SCAN gives cubic As1 Au2 (space group Fm$\bar{3}$m, #225) a volume per atom of 19.8 Å³ per atom.
r2SCAN+D3(BJ)-ATM predicts that tetragonal Au1 In1 Pd2 (space group P4mm, #99) has a computed E$_{gap}$ of 0.00 eV.
DFT-r2SCAN gives rhombohedral Mo2 Nb3 W2 (space group R$\bar{3}$m, #166) an electrical resistivity at 300 K of 5.7 μΩ·cm.
RPA@r2SCAN predicts that hexagonal Cr1 Ge2 (space group P6$_2$22, #180) has an E$_f$ of 0.07 eV per atom.
PET-OMat-S (machine-learned potential) predicts that orthorhombic Hg2 Se1 Te2 Zn1 (space group Imm2, #44) (at 4.5 GPa) has a volume per atom of 29.4 Å³ per atom.
DFT-r2SCAN predicts that cubic Cd1 Ni1 Rh1 Tl1 (space group F$\bar{4}$3m, #216) has a lowest zone-center optical phonon frequency (negative if imaginary) of 108.2 cm^-1.
DFT-HSE06 gives tetragonal Ni1 Rh2 V1 (space group P4/mmm, #123) a B$_0$ of 271 GPa.
DFT-HSE06 gives cubic Au2 Li1 Sn1 (space group Fm$\bar{3}$m, #225) (remark: doubtful) a Fermi-surface average of v$_F$ of 13.19 10⁵ m/s.